We ran r2SCAN meta-GGA on La2Co2Si2C (C2/m) and found that its EF-referenced center of mass of the occupied Si 3p partial DOS is -2.90 eV, its occupation n_2p per C atom is 3.1 and its EF-referenced center of mass of the occupied C 2p partial DOS is -3.90 eV.
When Y2TeSe (R3m) is calculated with r²SCAN+rVV10, the EF-referenced center of mass of the occupied Se 4p partial DOS is -5.42 eV.